HSE06 run on YRuO3 (Pnma), (100) surface, ending in 2 O over Y, from the bulk band edges finished: E_vac − E_VBM = 5.04 eV
HSE06 run on BeCdSn2As4 (I-4), (121) facet, a half layer of As termination above Sn, from the bulk band edges finished: E_vac − E_VBM = 4.88 eV
HSE06 run on Ca3Al2N4 (P2_1/c), (100) facet, Ca termination above N, from the bulk band edges finished: E_vac − E_VBM = 4.15 eV
r2SCAN+U run on Ag2ZnFeF7 weberite, (010) facet, a half layer of F termination above a half layer of AgZn, a half layer of F and 2 F, from the bulk band edges finished: E_vac − E_VBM = 6.31 eV
HSE06 run on K2FeP2O7 (P-42_1m), (100) facet, O termination above K, from the bulk band edges finished: E_vac − E_VBM = 5.85 eV
r2SCAN+U run on ScMoF6 (Fm-3m), (100) facet, a half layer of F termination above ScMoF4 and 2 F, from the bulk band edges finished: E_vac − E_VBM = 8.14 eV
HSE06 run on LiTaF6 (R-3), (11-26) surface, ending in half a plane of F over F, half a plane of F and LiTa, from the bulk band edges finished: E_vac − E_VBM = 12.13 eV
r2SCAN+rVV10 run on CdBeTe2 (I-42d), (102) surface, ending in Te over Cd2Be2Te2, from the bulk band edges finished: E_vac − E_VBM = 5.51 eV
HSE06 run on FeS6F2 (P-1), (001) facet, S termination above S and S, from the bulk band edges finished: E_vac − E_VBM = 5.70 eV
r2SCAN+U run on Cs2CoF6 (Fm-3m), (110) surface, ending in 2 F over Cs2CoF2, from the bulk band edges finished: E_vac − E_VBM = 8.19 eV
r²SCAN run on La2AgBiS5 (Pnma), (101) facet, 2 S termination above S, from the bulk band edges finished: E_vac − E_VBM = 5.97 eV
HSE06 run on Bi2MnS4 (C2/m), (001) surface, ending in S over Bi, from the bulk band edges finished: E_vac − E_VBM = 5.31 eV
HSE06 run on Cu6SnWSe8 (F-43m), (110) surface, ending in half a plane of Cu4Se4 over Cu2SnWSe4, from the bulk band edges finished: E_vac − E_VBM = 5.43 eV
r²SCAN run on BaPdF4 (I4/mcm), (112) facet, F termination above 2 F, from the bulk band edges finished: E_vac − E_VBM = 6.47 eV
HSE06 run on Ba2Sr3Sb4 (P21/c), (100) surface, ending in Sb over Ba, from the bulk band edges finished: E_vac − E_VBM = 4.62 eV
HSE06 run on Ba4WN4Cl2 (P2_1/m), (100) facet, a half layer of Ba termination above N, from the bulk band edges finished: E_vac − E_VBM = 3.29 eV
HSE06 run on Te2O3F2 (P-1), (001) facet, F termination above OF, from the bulk band edges finished: E_vac − E_VBM = 8.00 eV
HSE06 run on Tl2Te3 (C2/c), (100) facet, a half layer of Te termination above Tl, from the bulk band edges finished: E_vac − E_VBM = 4.76 eV
r²SCAN run on Cu6GeWS8 (P6_3mc), (10-11) facet, 4 S termination above Cu2S2, from the bulk band edges finished: E_vac − E_VBM = 5.44 eV
HSE06 run on orthorhombic CaPbO3, (010) facet, CaO termination above O, from the bulk band edges finished: E_vac − E_VBM = 5.87 eV
r2SCAN+rVV10 run on 1T-PtS2, (0001) facet, S termination above Pt, from the bulk band edges finished: E_vac − E_VBM = 5.85 eV
r²SCAN run on ZnO (P6_3mc), (11-20) facet, ZnO termination above ZnO, from the bulk band edges finished: E_vac − E_VBM = 6.13 eV; vs measured: ZnO (zincite, P63mc): ionisation energy 7.8 eV (film, nanostructure, nanocrystalline coating, surface not cleaned in vacuum, XPS valence band edge)
HSE06 run on TaVO5 (P4/n), (101) facet, O termination above a half layer of O and O, from the bulk band edges finished: E_vac − E_VBM = 9.57 eV
HSE06 run on BaC2 (C2/c), (10-1) facet, C termination above Ba, from the bulk band edges finished: E_vac − E_VBM = 5.31 eV